Computed values

We ran DFT (PBEsol) on tetragonal MgMo2Ni2Rh (I4mm, tetragonal) (remark: doubtful) and found that its E_mix (ref. MgMo2Rh3 and MgMo2Ni3, both P4/mmm) is 5.043 meV per atom.